Q: What does RPBE give for diffusion of the Cu vacancy along the (101)[010] symmetric tilt grain boundary in θ-CuAl2 (remark: not checked against measurements; a lower structure of the clean boundary exists)?
A: The defect segregation energy, E_seg, from the CuAl2 bulk to the boundary (negative for attraction) is -0.09 eV.